First-principles data

At the DFT (PBEsol) level, Mo$_2$RuRh$_3$Si$_2$ in I4mm, no. 107 (remark: doubtful: the cell and its end members may not have kept one structure) shows an alloy formation enthalpy from the P4/mmm parent compounds MoRu$_2$Si and MoRh$_2$Si of -20.80 meV atom⁻¹.